HCl-modified a-HfO₂ (7.5 HCl per nm² added to the bare surface), recoil ejection of HfCl4 from the surface, collective kick of the HfCl₄ unit (shared ligands in) along the surface normal, outward, 2 Hf–Cl and 2 Cl–Hf bonds to the surface, Hf at −2.09 Å relative to the highest atom, 1.19 nm² cell, 0 K by r²SCAN (remark: a learned potential made the glass) -> mean d_Hf-Cl to the surface prior to the kick 2.54 Å, mean d_Cl-Hf to the surface prior to the kick 2.75 Å, average intra-group Hf-Cl bond length before the kick 2.42 Å, total Bader charge of the group before recoil -0.13 e, q(Hf) of the kicked atom (Bader partitioning, before recoil) 2.39 e, avg. Bader charge (bonded Cl neighbors, pre-kick) -0.67 e